First-principles data

Crystal	Symmetry	Case	Method	Remark	Result	experimental value
AgCs₂CuF₆	No. 136	-	a study of an altermagnet's splitting in HSE06 (with r2SCAN's k-mesh correction)	from a coarse k-mesh	mean altermagnetic splitting in HSE06 0.061 eV	-
Cs₆PdRbTe₂	No. 5	-	DFT (PBE)	-	formation energy -0.58 eV per atom	-
BaCl₆Cs₂Eu	No. 36	-	DFT (PBE)	-	volume 41.0 Å³ per atom	-
HoMg	Pm-3m	-	DFT (PBE)	-	formation energy -0.07 eV per atom	-
Ba2NiH6	Cmce	start: r²SCAN	G₀W₀@r2SCAN	-	least direct gap by G0W0 from r2SCAN 1.83 eV; excess of the least direct gap over the band gap by G0W0 from r2SCAN 0.00 eV	-
Br₇NbSi	No. 143	-	hybrid DFT (HSE06)	-	calculated least direct gap 1.66 eV	-
CoGa3	P42/mnm	-	DFT (r2SCAN)	-	shear modulus 70.3 GPa; Young's modulus 175 GPa	-
Ba₃Cd₄Cu₂Ge₆	No. 139	-	DFT (r2SCAN)	-	density 6.78 g/cm³; cohesive energy 3.16 eV/atom; states at Fermi level 0.231 per eV per atom	-
Fe₆Li₄O₁₁	No. 4	-	DFT (r2SCAN)	-	calculated least direct gap 1.64 eV	-
F₆NiPdRb₂	No. 139	-	r2SCAN linear response	-	magnon bandwidth by linear response 20 meV; Curie-Weiss temperature by linear response -85 K; magnon speed by linear response 12.4 km/s	-
scandium vanadate	No. 13	-	DFT (r2SCAN)	-	density 4.34 g/cm³; energy above competing phases 57 meV/atom; cohesive energy 6.43 eV/atom	ScVO4 (I41/amd): density = 3600 kg/m³, or 3.6 g/cm³
RbCrCl3	C2/c	-	DFT (PBE)	-	largest atomic moment 3.30 μB; magnetisation 0.00 T; lead of parallel spins over the best other order -51 meV per magnetic atom	-
Cu₂S₄TlV	No. 111	-	hybrid DFT (HSE06)	-	calculated least direct gap 2.16 eV	-
Mg₃Pd	No. 63	-	DFT (PBE)	-	shear modulus 18 GPa; Young's modulus 48 GPa	-
copper disulfide	No. 62	NM calculation	DFT (r2SCAN)	-	density 3.73 g/cm³; cohesive energy 3.37 eV/atom; states at Fermi level 0.42 per eV per atom	CuS2 (pyrite type, Pa-3): density = 4.24 g/cm³
MoO₅P	No. 85	-	r2SCAN+U+rVV10	-	formation energy -2.24 eV per atom	-
BiS₃Si	No. 14	-	r2SCAN+rVV10	-	net magnetic moment 0.00 μB per atom	-
LiRh	P-6m2	-	DFT (r2SCAN)	-	bulk modulus 118 GPa	-
F₆TiZr	No. 225	-	hybrid DFT (HSE06)	-	calculated least direct gap 1.82 eV	-
Co₄CsO₇Sr	No. 146	-	r2SCAN+U	-	calculated least direct gap 1.51 eV	-
In₂O₆RbSb	No. 148	-	DFT (r2SCAN)	-	shear modulus 27 GPa; Young's modulus 69 GPa	-
Sr2ScTaO6	I4/m	-	DFT (PBE)	-	calculated least direct gap 3.50 eV	-
Co₆InLa₁₂	No. 204	-	DFT (r2SCAN)	the magnetic order is undecided	largest atomic moment 0.98 μB; magnetisation 0.01 T; size of the spin polarisation at Fermi level 6 %; lead of parallel spins over the best other order -17 meV per magnetic atom	-
NaCo2O4	P21/m	-	r2SCAN+U	-	volume 10.8 Å³ per atom	-